First-principles data

Within harmonic transition-state theory on optB88-vdW//rev-vdW-DF2, the reaction MoCp(NO)* → Mo(Cp)* + NO* on Mo(321) (remark: the same calculation in rev-vdW-DF2 missed its lab check on barriers; a lower path, on which other bonds change too, may exist) is found to have a log10 of the forward rate constant in s⁻¹ (200 °C) of 6.8, a log10 of the forward rate constant in s⁻¹ (300 °C) of 8.1, a log10 of the forward rate constant in s⁻¹ (400 °C) of 9.0 and a log10 of the backward rate constant in s⁻¹ (300 °C, per site at unit coverages) of 8.9. the reaction Ru(dmbd)(CO)* → Ru(CO)* + dmbd* on Ru(10-15) (dmbd: 2,3-dimethylbutadiene) was studied in harmonic transition-state theory on RPBE//rev-vdW-DF2 (remark: the saddle has no imaginary mode on a rigid slab; the barrier may be too low, as DFT didn't follow the whole path), where its log10 of the forward rate constant in s⁻¹ (200 °C) equals 9.2, its log10 of the forward rate constant in s⁻¹ (300 °C) equals 9.9, its log10 of the forward rate constant in s⁻¹ (400 °C) equals 10.4 and its log10 of the backward rate constant in s⁻¹ (300 °C, per site at unit coverages) equals 4.8.